Simulation summary

Formula; Space group; System; Functional; Result
ScPt2Ge; Cmcm; -; WC; density of states within about 0.2 eV of the Fermi level 0.284 states/eV per atom
NiAgPd2In2; P3m1; +2% biaxial strain in the (11-20) plane, other dimensions held; r2SCAN; "density of states within about 0.2 eV of the Fermi level 0.436 states/eV per atom; mean in-plane stress, positive in tension 5.261 GPa"
Cr4C3O; Cmmm; -; HSE06; "density of states within about 0.2 eV of the Fermi level 0.122 states/eV per atom; spin polarisation near the Fermi level 54.51 %; largest spin moment on one atom 2.667 μB"
WCoNi2Ge2; No. 99; with the lattice vectors of WPdNi2Ge2; HISS; "density of states within about 0.2 eV of the Fermi level 0.230 states/eV per atom; spin polarisation near the Fermi level -53.43 %; largest spin moment on one atom 2.354 μB"